First-principles data

(001) Ba1 Co1 O5 Tm2 surface (space group Pnma, no. 62), Co-terminated, with 2 O beneath | r²SCAN+U (remark: 4f moments left out) | local magnetic moment of the topmost Co atoms: 2.31 Bohr magnetons
LiMo3O4(PO4)3 (space group P-1), (001) surface, ending in O over O | r²SCAN+U | local magnetic moment of the topmost Mo atoms: 0.03 Bohr magnetons
(100) In1 Mn1 Pd2 surface (space group Fm-3m, no. 225), terminated by a half-occupied layer of MnIn, with 2 Pd beneath | r²SCAN | local magnetic moment of the topmost Mn atoms: 4.32 Bohr magnetons
(11-1) C6H8MnO4 surface (space group C2/c, no. 15), H-terminated, with H and MnHO beneath | r²SCAN+rVV10 | local magnetic moment of the topmost Mn atoms: 4.02 Bohr magnetons
(11-20) Mn1 Na6 Te4 surface (space group P63mc, no. 186), terminated by Na (out of NaTe), with Te (out of NaTe) and Na beneath | r²SCAN+rVV10 | local magnetic moment of the topmost Mn atoms: 4.36 Bohr magnetons
(010) Co1 Pd2 Te2 surface (space group Ibam, no. 72), Te-terminated, with Pd beneath | r²SCAN | local magnetic moment of the topmost Co atoms: 1.11 Bohr magnetons
Na14Mn2O9 (space group P-3), (2-1-11) surface, ending in Na over Na and Na3Mn | r²SCAN+U | local magnetic moment of the topmost Mn atoms: 3.86 Bohr magnetons
(101) As2 Mn3 surface (space group C2/m, no. 12), terminated by a half-occupied layer of Mn, with a half-occupied layer of Mn, As, As, 2 Mn, a half-occupied layer of Mn, a half-occupied layer of Mn and As beneath | r²SCAN | local magnetic moment of the topmost Mn atoms: 4.00 Bohr magnetons
(111) C15 EuAl2 surface, terminated by a half-occupied layer of Al, with Eu beneath | r²SCAN | local magnetic moment of the topmost Eu atoms: 6.95 Bohr magnetons
(100) Ca1 Ni1 O9 P2 V1 surface (space group Pnma, no. 62), terminated by a half-occupied layer of O, with P, Ca, O, O, a half-occupied layer of O and V beneath | r²SCAN+U | local magnetic moment of the topmost V atoms: 0.80 Bohr magnetons | local magnetic moment of the topmost Ni atoms: 1.69 Bohr magnetons
(101) Si1 V1 Zr1 surface (space group P4/nmm, no. 129), terminated by a half-occupied layer of Si, with V beneath | r²SCAN | local magnetic moment of the topmost V atoms: 1.34 Bohr magnetons
Mn2O(BO3) (space group P21/c), (10-1) surface, ending in Mn2O3B over O | r²SCAN+U | local magnetic moment of the topmost Mn atoms: 4.00 Bohr magnetons